{"formula": "Rb2Au2I5Cl", "sg": "Cm", "case": "biaxially strained by -2% in the (100) plane", "xc": "r2SCAN", "remark": "doubtful: the result may have an error that comes from the set-up or the analysis", "average electron effective mass [m₀]": 0.18}
{"formula": "AlInN2", "sg": "R-3m", "xc": "PBE", "lowest optical phonon frequency at Γ (imaginary shown as negative) [cm^-1]": 176.4}
{"formula": "Pb2HfTiO6", "sg": "I4/m", "case": "+1.6% biaxial strain in the (001) plane", "xc": "PBEsol", "ΔE vs. the undeformed cell [meV atom⁻¹]": 5.675, "⟨σ_∥⟩ (tension positive) [GPa]": 4.649}
{"formula": "Ta2Nb3MoC6", "sg": "P3m1", "xc": "PET-OMat-S (machine-learned potential)", "modulus of rigidity (Hill average) [GPa]": 165.2, "VRH Young's modulus [GPa]": 418.6, "second-order elastic constant C11 [GPa]": 505.1, "second-order elastic constant C12 [GPa]": 182.1, "second-order elastic constant C13 [GPa]": 211.3, "second-order elastic constant C33 [GPa]": 476.0}